PBE gives tetragonal BaNi$_2$As$_2$ [I4/mmm] a density of states within about 0.2 eV of the Fermi level of 0.784 states/eV per atom.
AM05 gives a 2D sheet of HfNbSe$_2$Te$_2$ a density of states within about 0.2 eV of the Fermi level of 0.514 states/eV per atom.
PBE gives CuSbSe$_2$ [P3m1] a density of states within about 0.2 eV of the Fermi level of 0.492 states/eV per atom and a mean Fermi velocity of 4.038 10⁵ m/s.
PBEsol predicts that ordered Ta$_{0.6}$Nb$_{0.4}$Ru [P4/mmm] has a density of states within about 0.2 eV of the Fermi level of 1.001 states/eV per atom.